First-principles data

According to DFT (r2SCAN), Pb2YLi (P4/mmm) has a DOS at E_F with SOC of 0.31 per eV per atom.
At the DFT (r2SCAN) level, Nb4Ta3Zr (P4/mmm) shows a DOS at E_F with SOC of 1.53 per eV per atom and a binding energy per atom relative to free atoms (SOC included) of 6.64 eV/atom.